Computed values

a-InGaZnO₄ at a low density of 5.24 g/cm³, Zn atom (bonded to 4 O at 1.95 to 2.03 Å), quenched structure 6, no defects | r²SCAN with semicore states (remark: such values missed their lab check; a learned potential made the glass; the sign means little, as η is near 1) | quadrupole coupling C_Q of ⁶⁷Zn -14.9 MHz